Sc2TiZnN (P4/mmm) by DFT (LDA) (remark: doubtful: it includes the strain energy of another functional's geometry) -> formation energy -1.10 eV per atom
Rh2Pd3 (I4/mmm) by DFT-PBEsol -> formation energy 0.09 eV per atom
Mg4GaSn (P4/mmm) by DFT (r2SCAN) -> formation energy -0.18 eV per atom
ordered Ga0.75Al0.25P0.5Sb0.5 (R3m) by SevenNet-0 (machine-learned potential) -> formation energy -0.24 eV per atom
silver hexafluorotantalate (P42/mcm) by SevenNet-0 (machine-learned potential) -> formation energy -2.70 eV per atom
MgHg2S3 (Immm) by DFT (r2SCAN) -> formation energy -0.57 eV per atom
VRh (Cmmm) by DFT-PBEsol -> formation energy -0.40 eV per atom
Ba2Ti3O8 (C2/m) by rSCAN (remark: doubtful: it includes the strain energy of another functional's geometry) -> formation energy -3.38 eV per atom
CaAgZn2 (R3m) by DFT-PBEsol -> formation energy -0.19 eV per atom
ordered Pb2HgSe2.5Te0.5 (P-3m1) by DFT (LDA) (remark: doubtful: it includes the strain energy of another functional's geometry) -> formation energy -0.37 eV per atom
Hf2TaVC4 (I4/mmm) by hybrid DFT (HSE06) (remark: doubtful: it includes the strain energy of another functional's geometry) -> formation energy -0.75 eV per atom
Ta2CTe2 (R-3m) by HSE06+D3(BJ) -> formation energy -0.61 eV per atom
villiaumite (sodium fluoride) by MS2 (remark: doubtful: it includes the strain energy of another functional's geometry) -> formation energy -2.73 eV per atom [experiment: formation enthalpy -137.1 kcal/mol (villiaumite)]
SrCaSF2 (I4mm), 1 + 1 superlattice by SevenNet-l3i5+D3(BJ) (machine-learned potential) -> formation energy -3.26 eV per atom
Zr2Al (I4/mmm) by DFT (LDA) -> formation energy -0.30 eV per atom
ordered GaAs0.8Sb0.2 (R3m) by DFT (r2SCAN) -> formation energy -0.39 eV per atom